Calculated properties

| Crystal | Space group | Functional | Result |
|---|---|---|---|
| ZrNiB4 | Pbam | r2SCAN meta-GGA | unscreened plasma energy of the conduction electrons 3.04 eV; smallest eigenvalue of the unscreened plasma frequency tensor 2.62 eV; first (lowest) plasmon energy 21.72 eV; solar absorptance αs (opaque) 48 %; T_vis of a 10 nm film 31 %; bandwidth of hyperbolic dispersion 0.00 eV |
| BaMg9Zn3 | C2/m | r2SCAN meta-GGA | unscreened plasma energy of the conduction electrons 4.27 eV; smallest eigenvalue of the unscreened plasma frequency tensor 3.60 eV; first (lowest) plasmon energy 10.57 eV; Q_LSP (−ε′/ε″) at 633 nm 1.3; solar absorptance αs (opaque) 21 %; T_vis of a 10 nm film 21 % |
| Hf2Ni2Bi | P4/mbm | r2SCAN meta-GGA | unscreened plasma energy of the conduction electrons 3.42 eV; smallest eigenvalue of the unscreened plasma frequency tensor 2.68 eV; first (lowest) plasmon energy 16.15 eV; solar absorptance αs (opaque) 42 %; T_vis of a 10 nm film 21 %; bandwidth of hyperbolic dispersion 0.00 eV |
| Au2LaGe2 | I4/mmm, no. 139 | r2SCAN meta-GGA | unscreened plasma energy of the conduction electrons 4.93 eV; smallest eigenvalue of the unscreened plasma frequency tensor 4.77 eV; first (lowest) plasmon energy 12.99 eV; solar absorptance αs (opaque) 44 %; T_vis of a 10 nm film 23 %; bandwidth of hyperbolic dispersion 0.00 eV |
| Zr4C2Se | R-3m, no. 166 | r2SCAN meta-GGA | unscreened plasma energy of the conduction electrons 2.15 eV; smallest eigenvalue of the unscreened plasma frequency tensor 0.95 eV; first (lowest) plasmon energy 18.95 eV; solar absorptance αs (opaque) 51 %; T_vis of a 10 nm film 39 %; bandwidth of hyperbolic dispersion 0.00 eV |
| Sr2Ag3Sn4Ge | P-4m2 | r2SCAN meta-GGA | unscreened plasma energy of the conduction electrons 3.57 eV; smallest eigenvalue of the unscreened plasma frequency tensor 1.61 eV; first (lowest) plasmon energy 11.95 eV; Q_LSP (−ε′/ε″) at 633 nm 0.01; solar absorptance αs (opaque) 40 %; T_vis of a 10 nm film 27 % |
| Au2LaCa2 | P4/mbm, no. 127 | r2SCAN meta-GGA | unscreened plasma energy of the conduction electrons 2.86 eV; smallest eigenvalue of the unscreened plasma frequency tensor 2.56 eV; first (lowest) plasmon energy 3.70 eV; energy width of the transparent range above the plasmon 0.00 eV; Q_LSP (−ε′/ε″) at 633 nm 0.44; solar absorptance αs (opaque) 38 % |
| Sr2Cu4AlSi3 | P-4m2 | r2SCAN meta-GGA | unscreened plasma energy of the conduction electrons 5.46 eV; smallest eigenvalue of the unscreened plasma frequency tensor 5.14 eV; first (lowest) plasmon energy 14.14 eV; Q_LSP (−ε′/ε″) at 633 nm 0.36; solar absorptance αs (opaque) 39 %; T_vis of a 10 nm film 39 % |
| Sn4CuNi3Y2 | P-4m2, no. 115 | r2SCAN meta-GGA | unscreened plasma energy of the conduction electrons 4.97 eV; smallest eigenvalue of the unscreened plasma frequency tensor 4.56 eV; first (lowest) plasmon energy 14.54 eV; solar absorptance αs (opaque) 44 %; T_vis of a 10 nm film 35 %; bandwidth of hyperbolic dispersion 0.00 eV |
| Au3CuBa2Ge4 | P-4m2, no. 115 | r2SCAN meta-GGA | unscreened plasma energy of the conduction electrons 4.68 eV; smallest eigenvalue of the unscreened plasma frequency tensor 3.31 eV; first (lowest) plasmon energy 12.09 eV; Q_LSP (−ε′/ε″) at 633 nm 0.32; solar absorptance αs (opaque) 41 %; T_vis of a 10 nm film 39 % |
| ZnPdNiHf | I-4m2, no. 119 | r2SCAN meta-GGA | unscreened plasma energy of the conduction electrons 2.39 eV; smallest eigenvalue of the unscreened plasma frequency tensor 1.84 eV; first (lowest) plasmon energy 13.73 eV; solar absorptance αs (opaque) 45 %; T_vis of a 10 nm film 22 %; bandwidth of hyperbolic dispersion 0.00 eV |
| Sr2PtCu2 | Immm | r2SCAN meta-GGA | unscreened plasma energy of the conduction electrons 4.23 eV; smallest eigenvalue of the unscreened plasma frequency tensor 2.98 eV; first (lowest) plasmon energy 6.61 eV; Q_LSP (−ε′/ε″) at 633 nm 0.22; solar absorptance αs (opaque) 47 %; T_vis of a 10 nm film 44 % |
| C15 Zn2Hf | Fd-3m, no. 227 | r2SCAN meta-GGA | unscreened plasma energy of the conduction electrons 4.32 eV; first (lowest) plasmon energy 14.66 eV; Q_LSP (−ε′/ε″) at 633 nm 0.33; solar absorptance αs (opaque) 40 %; T_vis of a 10 nm film 30 %; mean ε2 over 800–2500 nm (interband only, no Drude term) 43 |
| Ni2Zr3Si4 | C2/m, no. 12 | r2SCAN meta-GGA | unscreened plasma energy of the conduction electrons 2.70 eV; smallest eigenvalue of the unscreened plasma frequency tensor 2.46 eV; first (lowest) plasmon energy 18.43 eV; solar absorptance αs (opaque) 46 %; T_vis of a 10 nm film 25 %; bandwidth of hyperbolic dispersion 0.00 eV |
| InCu2Er2 | P4/mbm, no. 127 | r2SCAN meta-GGA | unscreened plasma energy of the conduction electrons 4.14 eV; smallest eigenvalue of the unscreened plasma frequency tensor 3.42 eV; first (lowest) plasmon energy 13.73 eV; Q_LSP (−ε′/ε″) at 633 nm 0.15; solar absorptance αs (opaque) 40 %; T_vis of a 10 nm film 33 % |
| Al6Pd5Ir | Immm, no. 71 | r2SCAN meta-GGA | unscreened plasma energy of the conduction electrons 5.90 eV; smallest eigenvalue of the unscreened plasma frequency tensor 5.49 eV; first (lowest) plasmon energy 19.15 eV; Q_LSP (−ε′/ε″) at 633 nm 1.9; solar absorptance αs (opaque) 29 %; T_vis of a 10 nm film 62 % |
| CoScSi2 | Immm, no. 71 | r2SCAN meta-GGA | unscreened plasma energy of the conduction electrons 3.09 eV; smallest eigenvalue of the unscreened plasma frequency tensor 2.00 eV; first (lowest) plasmon energy 18.66 eV; solar absorptance αs (opaque) 49 %; T_vis of a 10 nm film 29 %; bandwidth of hyperbolic dispersion 0.00 eV |
| PdMg3La4 | P4/mmm, no. 123 | r2SCAN meta-GGA | unscreened plasma energy of the conduction electrons 3.16 eV; smallest eigenvalue of the unscreened plasma frequency tensor 3.02 eV; first (lowest) plasmon energy 10.44 eV; Q_LSP (−ε′/ε″) at 633 nm 0.30; solar absorptance αs (opaque) 40 %; T_vis of a 10 nm film 29 % |
| LaRhIr2Ga4 | R-3m | r2SCAN meta-GGA | unscreened plasma energy of the conduction electrons 4.26 eV; smallest eigenvalue of the unscreened plasma frequency tensor 2.35 eV; first (lowest) plasmon energy 16.48 eV; solar absorptance αs (opaque) 44 %; T_vis of a 10 nm film 27 %; bandwidth of hyperbolic dispersion 0.00 eV |
| Ba2PtIn3 | Cm | r2SCAN meta-GGA | unscreened plasma energy of the conduction electrons 2.52 eV; smallest eigenvalue of the unscreened plasma frequency tensor 1.62 eV; first (lowest) plasmon energy 10.17 eV; Q_LSP (−ε′/ε″) at 633 nm 0.07; solar absorptance αs (opaque) 44 %; T_vis of a 10 nm film 33 % |
| Cu3Sn | R-3m | r2SCAN meta-GGA | unscreened plasma energy of the conduction electrons 5.45 eV; smallest eigenvalue of the unscreened plasma frequency tensor 5.33 eV; first (lowest) plasmon energy 13.95 eV; Q_LSP (−ε′/ε″) at 633 nm 0.71; solar absorptance αs (opaque) 26 %; T_vis of a 10 nm film 17 % |
| CoFeV | I4mm, no. 107 | r2SCAN meta-GGA | unscreened plasma energy of the conduction electrons 4.73 eV; smallest eigenvalue of the unscreened plasma frequency tensor 3.90 eV; first (lowest) plasmon energy 15.56 eV; solar absorptance αs (opaque) 43 %; T_vis of a 10 nm film 19 %; bandwidth of hyperbolic dispersion 0.00 eV |
| AuSb2As | R-3m, no. 166 | r2SCAN meta-GGA | unscreened plasma energy of the conduction electrons 9.20 eV; first (lowest) plasmon energy 16.08 eV; Q_LSP (−ε′/ε″) at 633 nm 2.1; solar absorptance αs (opaque) 12 %; T_vis of a 10 nm film 14 %; bandwidth of hyperbolic dispersion 0.00 eV |
| Al3AuNb2 | P63/mmc, no. 194 | r2SCAN meta-GGA | unscreened plasma energy of the conduction electrons 2.53 eV; smallest eigenvalue of the unscreened plasma frequency tensor 1.92 eV; first (lowest) plasmon energy 19.30 eV; solar absorptance αs (opaque) 45 %; T_vis of a 10 nm film 18 %; bandwidth of hyperbolic dispersion 0.00 eV |